cubic BN (F-43m) doped with Si on 1.56% of the N sites (1.3×10²¹ cm⁻³), neutral dopants in a periodic supercell, lattice constants fixed at the undoped r2SCAN values, 3m site symmetry, without SOC
functional: r2SCAN meta-GGA
remark: not checked against measurements; another form is close in energy, and other methods may prefer it
magnetic moment per impurity atom: 1 Bohr magnetons
Si local moment: 0.21 Bohr magnetons
magnetic moment on the ligands of Si: 0.29 Bohr magnetons

gaseous C6H5I, name: iodobenzene
functional: binary-encounter-Bethe (BEB) theory on G0W0 levels//ωB97X-D3(BJ)
remark: not checked against measurements
total electron impact ionisation cross-section at 70 eV: 19.1 Å²
total electron impact ionisation cross-section at 100 eV: 18.1 Å²
total electron impact ionisation cross-section at 200 eV: 13.9 Å²
total electron impact ionisation cross-section at 500 eV: 7.97 Å²
total electron impact ionisation cross-section at 1000 eV: 4.79 Å²

the reaction HCOOH* → HCO* + OH* on Ir(111) precovered with 1.9 (Cp) per nm², 1.61 nm² cell
functional: optB88-vdW//rev-vdW-DF2
remark: the same calculation in rev-vdW-DF2 missed its lab check on clean surfaces' barriers; the layer has a lower arrangement that the search missed; any barrier to entering the layer is left out
transition-state energy relative to the gas-phase reactant: -0.35 eV

excess fluorine atom in a-TaC, one amorphous cell, bottleneck saddle of the minimum-barrier percolation path, Ta 1.97 Å, Ta 2.12 Å, C 2.15 Å nearby, zero-point energy excluded
functional: PBEsol on rescaled r²SCAN geometries
remark: not checked against measurements; a site's energy may be too low, if the glass itself settled; a most stable site has a host atom moved to another place, and a lower one may have been missed; an unconverged hop may be higher; for H in metallic glasses such barriers are mostly above the measured ones; a learned potential made the glass
Ea for diffusion: 3.74 eV

reaction SiH4* + F* → SiH3* + HF* on Si-terminated Mo3Si(110) precovered with 17.7 F per nm², surface cell area 1.35 nm²
functional: harmonic transition-state theory on optB88-vdW//rev-vdW-DF2
remark: the same calculation in rev-vdW-DF2 missed its lab check on clean surfaces' barriers; the surface itself rearranges; the layer rearranges into a higher form than its reference, and a lower one may exist; only an estimate, as no saddle converged
common logarithm of the rate constant of the back reaction in s⁻¹ per site, at 300 °C and unit coverages: 2.0

the gas-phase protolysis Ta(CH3)3Cl2 + HBr → Ta(CH3)2BrCl2 + CH4
functional: ωB97X-D3(BJ)
d(Ta-C) for the reacting bond of reactant 1: 2.14 Å
BO_Mayer(Ta–C) of the reacting bond in reactant 1: 1.10
Ta Hirshfeld charge (first reactant): 0.68 e
r(H-Br) for the reacting bond of reactant 2: 1.42 Å
H–Br Mayer bond order in the second reactant (reacting bond): 0.99

polar o-phase (Pca21) Hf0.5Zr0.5O2(001) with NbN(110) top and bottom contacts shorted together, 8 cation layers, ordered alloy, rock-salt NbN strained to match the film, abrupt interfaces, single domain, polarization referenced to cubic fluorite
functional: TASK on r²SCAN+rVV10 geometries
remark: not checked against measurements
internal electric field along the film normal (positive along the polarization): -9.4 MV/cm

5-atom In cluster on hydroxylated monoclinic HfO2(-111), with 2.3 terminal OH and 2.3 bridging OH per nm², unreacted on the surface
functional: DFT (PBEsol)
remark: the same calculation in r2SCAN+rVV10 missed its lab check; the flat form isn't level
relative energy of the upright or heaped isomer with respect to the flat-lying isomer: -0.14 eV

single Mn adatom on bare CoSi2(111), ending in a Si-Co-Si trilayer
functional: transition-state theory on r²SCAN+rVV10
remark: this method missed its lab check on barriers
rate constant k_hop(25 °C) per path, easiest direction: 3.8e-08 s⁻¹
rate constant k_hop(100 °C) per path, easiest direction: 0.00046 s⁻¹
rate constant k_hop(250 °C) per path, easiest direction: 21 s⁻¹
rate constant k_hop(400 °C) per path, easiest direction: 7900 s⁻¹

Ba-doped polar orthorhombic Hf0.25Zr0.75O2 (Pca2₁) with Ba on 6.25% of cation sites and charge-compensating vacancies on 3.12% of O sites, zero external stress, single Zr23Hf7Ba2O62 SQS cell, lowest-lying free (unconstrained) switching path found, 32-f.u. cell
functional: DFT-LDA
remark: not checked against measurements
barrier height for polarization switching: 22.3 meV per formula unit

Zn2SnO4 (P4122), with 25% of Sn replaced by Ge (3.1 × 10^21 cm^-3), regularly spaced neutral dopants, constrained to the pristine r2SCAN cell, no SO coupling
functional: HSE06 on r²SCAN geometries
remark: not checked against measurements
doping-induced shift of the lowest sublevel of the split valence band edge: 0.027 eV
spectral weight of the lowest VBM-derived level: 77 %
dopant-induced energy shift of the second-lowest-lying state split from the valence-band edge: 0.122 eV
share of the valence-band-edge spectral weight in the second-lowest split level: 19 %

single Ti adatom at a close-packed step of fcc Co(100)
functional: RPBE
step-foot site energy referenced to the terrace: -0.436 eV

HfZrO4 in Pc, Si on Hf's site next to Sr on Hf's site, polar orthorhombic phase, Hf and Zr in alternate (001) planes, charge -2
functional: r2SCAN meta-GGA
remark: such values missed their lab check
initial-state ΔBE(O 1s) vs. defect-free crystal (single atom at r = 4.1 Å from defect center): -0.72 eV
initial-state ΔBE(O 1s) vs. defect-free crystal (single atom at r = 4.2 Å from defect center): -0.60 eV

TaC (tantalum(IV) carbide) in Fm-3m, vacancy-assisted Rh migration, substitutional on the C site, paired with V_C
functional: RPBE on r²SCAN geometries
remark: not checked against measurements; activation energies built on it missed their lab check
migration barrier in all three dimensions: 2.83 eV
energy of the highest solute–vacancy exchange transition state above the lowest-energy solute–vacancy pair: 1.96 eV

shorted capacitor of wurtzite Al0.67Sc0.33N (0001) on Pt(111) and under W-ended WN(0001), 8 cation planes thick, ordered alloy with zigzag chains of the rarer cation, fcc Pt and NiAs-type WN strained to fit the film, abrupt single-domain model, polarized toward the top interface
functional: r²SCAN+rVV10
remark: not checked against measurements
internal electric field along the film normal (positive along the polarization): -1.8 MV/cm

In-Ga-O in the amorphous phase (In:Ga at. ratio 1:2), mean spectrum of 8 random O atoms, non-defective cell, melt-quench realization 7, spectrum broadened by 1 eV, photon energies calibrated using the experimental ZnO peak
functional: r²SCAN with half a core hole
remark: not checked against measurements; a learned potential made the glass
O K-edge XANES peak height (absolute cross section, peak 1 of 2): 0.94 Mb
absolute height of the 2nd of 2 peaks in the oxygen K-edge absorption spectrum: 1.05 Mb